With DFT-r2SCAN, we obtain for Al2Fe3Nb3 (P63/mmc) a largest atomic moment of 2.60 μB, a magnetisation of 0.27 T, a size of the spin polarisation at Fermi level of 33 % and a lead of parallel spins over the best other order of -69 meV per magnetic atom. With DFT-r2SCAN, we obtain for Mg10O13V2 (P-1) a largest atomic moment of 1.46 μB, a magnetisation of 0.00 T and a lead of parallel spins over the best other order of -46 meV per magnetic atom. Calculations on AsGd16O40Si7 (P1) with DFT-r2SCAN (remark: the magnetic order is undecided) yield a largest atomic moment of 6.87 μB, a magnetisation of 0.01 T and a lead of parallel spins over the best other order of -3 meV per magnetic atom. With DFT-r2SCAN, we obtain for AlB2Cr2 (Cmmm) a largest atomic moment of 0.76 μB, a magnetisation of 0.00 T, a size of the spin polarisation at Fermi level of 0.00 % and a lead of parallel spins over the best other order of -5 meV per magnetic atom. Calculations on Fe9Nb2Ni3P7 (P-6) with DFT-r2SCAN (remark: the magnetic order is undecided) yield a largest atomic moment of 2.38 μB, a magnetisation of 0.34 T and a size of the spin polarisation at Fermi level of 32 %. With r2SCAN+D4, we obtain for Ta5SeS2 (Pm) a largest atomic moment of 0.17 μB, a magnetisation of 0.00 T and a size of the spin polarisation at Fermi level of 0.00 %. With DFT-r2SCAN, we obtain for Pb2Sc4N3 (P-3m1) a largest atomic moment of 0.05 μB, a magnetisation of 0.04 T and a size of the spin polarisation at Fermi level of 9 %. Calculations on Ca8La8CuFe8Ta7O48 (P1) with r2SCAN+U yield a largest atomic moment of 3.93 μB, a magnetisation of 0.09 T and a lead of parallel spins over the best other order of -33 meV per magnetic atom. With DFT-r2SCAN, we obtain for Ag7O24V8 (P2) (remark: the magnetic order is undecided) a largest atomic moment of 0.22 μB, a magnetisation of 0.02 T, a size of the spin polarisation at Fermi level of 81 % and a lead of parallel spins over the best other order of 1 meV per magnetic atom. With DFT-r2SCAN, we obtain for Na7Be8MnSiO4(AsO4)7 (C2) (remark: the magnetic order is undecided) a largest atomic moment of 4.28 μB, a magnetisation of 0.09 T and a lead of parallel spins over the best other order of 0.0 meV per magnetic atom. With r2SCAN+U, we obtain for MnO (I-4m2) a largest atomic moment of 3.99 μB, a magnetisation of 0.00 T and a lead of parallel spins over the best other order of -178 meV per magnetic atom. As measured, MnO (rock-salt, Fm-3m) has an ordered moment of 4.7 μB (for Mn). Calculations on pyrochlore O7V2Y2 with DFT-r2SCAN yield a largest atomic moment of 0.84 μB, a magnetisation of 0.19 T, a size of the spin polarisation at Fermi level of 100 % and a lead of parallel spins over the best other order of 9 meV per magnetic atom. Calculations on Pt11Rh14Sn3 (C2/m) with DFT-r2SCAN (remark: the magnetic order is undecided) yield a largest atomic moment of 0.65 μB, a magnetisation of 0.00 T, a size of the spin polarisation at Fermi level of 0.00 % and a lead of parallel spins over the best other order of -3 meV per magnetic atom. Calculations on Mo2Nb2Ni6O17 (R32) with r2SCAN+U+rVV10 (remark: the magnetic order is undecided) yield a largest atomic moment of 1.70 μB, a magnetisation of 0.15 T and a lead of parallel spins over the best other order of -7.6 meV per magnetic atom. With DFT-r2SCAN, we obtain for Cu8In7NiTe16 (P-4) a largest atomic moment of 1.08 μB, a magnetisation of 0.00 T, a size of the spin polarisation at Fermi level of 0.00 % and a lead of parallel spins over the best other order of -31 meV per magnetic atom. With DFT-r2SCAN, we obtain for Ba3(O2)4 (P-1) a largest atomic moment of 0.55 μB, a magnetisation of 0.00 T and a lead of parallel spins over the best other order of -2.3 meV per magnetic atom.